First-principles data

wurtzite-structure GaN containing 4.17 at.% zinc and 4.17 at.% titanium relative to total cations, stress-free, Ga44Zn2Ti2N48 SQS supercell, one configuration by HSE06 (remark: not checked against measurements) -> a 3.193 angstrom, c lattice parameter 5.180 angstrom
the Si adatom on Si/Ta-terminated C40 TaSi2(11-20), ideal cut, lowest-energy termination by RPBE + transition-state theory with r2SCAN vibrations (remark: the same calculation in r2SCAN missed its lab check on pure metals' adatoms; this ideal face wouldn't be stable in equilibrium) -> decimal logarithm of the defect diffusivity in cm²/s for surface migration along [001] at 300 °C -12.0
Si2N2O (Cmc21, no. 36), B-H pair (B_Si–H_i), charge +1, spin 1/2, about C1 symmetry, nucleus: Si with 1 O at 1.61 Å and 3 N at 1.69 to 1.80 Å, 1.8 Å from the atom with the most spin by HSE06 (remark: the isotropic part lacks core polarization) -> ²⁹Si principal hyperfine coupling constant (smallest in magnitude) 23.5 MHz, intermediate-magnitude principal value of the ²⁹Si hyperfine tensor 23.9 MHz, silicon-29 hyperfine interaction along the principal axis of strongest coupling 24.3 MHz
clean Ru(0001), reaction Mo(PhEt)2 → C16H19Mo* + H* (by C-H scission; Mo(PhEt)2 = bis(ethylbenzene)molybdenum), 1.01 nm² supercell, gas pressure 10 Pa by transition-state theory on rev-vdW-DF2//r2SCAN+rVV10 (remark: this method missed its lab check on sticking probabilities; a structure isn't fully relaxed; crowded by its periodic images; the adsorbed molecule has a nearly broken bond) -> log10 of the site-normalized net reaction rate in s⁻¹ at 150 °C, with competing channels neglected 4.2, log10 of the site-normalized net reaction rate in s⁻¹ at 250 °C, with competing channels neglected 4.1, log10 of the site-normalized net reaction rate in s⁻¹ at 350 °C, with competing channels neglected 4.1, log10 of the site-normalized net reaction rate in s⁻¹ at 450 °C, with competing channels neglected 4.0
TiO2 in the rutile structure with Sc on 2 of the Ti sites and H on 2 of the interstitial sites in 8 formula units, lowest-energy configuration in the search, zero-stress geometry, symmetry P1, a ≤ b along the parent rutile axes by LDA (remark: the same calculation in r2SCAN+rVV10 missed its lab check; undoped rutile TiO2 comes out much too soft) -> wavenumber of the soft transverse optical phonon polarised along a 118 cm^-1, soft-mode frequency along the b axis 198 cm^-1, wavenumber of the soft transverse optical phonon polarised along c 275 cm^-1, soft-mode fraction of the ionic dielectric constant along a 0.14, ratio of the soft-mode dielectric strength to the ionic permittivity along b 0.25, relative weight of the soft mode in the phonon part of the permittivity (E ∥ c) 0.45
gaseous Zr(NH2)3⁻, singlet, anion of: triamidozirconium by ωB97X-D3(BJ) -> zero point energy (ZPE) 1.904 eV
clean W(100), one impact of a neutral 15 eV He atom, 0° off-normal, 0 K slab, initial line of flight 0.46 Å from W in the top layer and 1.80 Å from W at z = 1.5 Å, depth z positive into the slab from the outermost host atom by r2SCAN molecular dynamics (remark: one trajectory, not a mean) -> ΔE_pot(t = 74.6 fs) 0.61 eV
β-Si3N4, Ge-O pair (Ge_Si–O_i), charge -1, spin 1/2, about C1 symmetry, nucleus: Ge with 4 N at 1.82 to 1.83 Å, part of the defect, 2.71 Å from the atom with the most spin by r2SCAN on HSE06 geometries (remark: this charge is never the stable one) -> nuclear quadrupole coupling constant CQ of ⁷³Ge 10.4 MHz, Voronoi spin population of the atom -0.004 electrons
monoclinic P21/c HfO2 doped with 6.25% Si on the cation sites, in-plane cell vectors of the polar phase's (111) plane scaled by -1% biaxial strain, own orientation of lowest energy, one special quasi-random Hf30Si2O64 cell by r2SCAN+rVV10 (remark: the monoclinic phase is strongly distorted) -> volume per cation 34.23 Å³, average biaxial film stress σf (compressive negative) 0.8 GPa
reaction TiCp2* + H* → Ti(Cp)* + CpH* on Si-terminated C54-TiSi2(111) by optB88-vdW//rev-vdW-DF2 (remark: the same calculation in rev-vdW-DF2 missed its lab check; the saddle is only one stage's, and another may be higher; DFT didn't follow the whole path) -> ΔE‡ from the separately adsorbed reactants 1.43 eV
amorphous oxide with a metal composition of In:Ga:Zn = 1:1:4, Zn atom (bonded to 4 O; 2.55 Å from the defect) at interstitial H (charge +1; as a hydroxyl; nearest metals Zn at 2.3 Å, Zn at 2.5 Å, Zn at 2.5 Å, In at 2.6 Å and Ga at 2.7 Å) by LAK on r2SCAN geometries (remark: such values missed their lab check; a learned potential made the glass; the sign means little, as η is near 1) -> ⁶⁷Zn quadrupole coupling C_Q (eQV_zz/h) 15.4 MHz
reaction HBr* → Br* + H* on Si-terminated ZrSi2(021) (axes c < a < b) by harmonic transition-state theory on rev-vdW-DF2 (remark: this method missed its lab check on barriers; the saddle is mainly another motion than the bond's breaking) -> base-10 logarithm of the forward reaction rate constant in s⁻¹ at 200 °C 12.2, base-10 logarithm of the forward reaction rate constant in s⁻¹ at 300 °C 12.4, base-10 logarithm of the forward reaction rate constant in s⁻¹ at 400 °C 12.6, log10 of the site-normalized backward rate constant in s⁻¹ at unit coverages, 300 °C -4.6, log10 of the fraction of gas-phase collisions with the surface that lead to reaction at 300 °C -0.2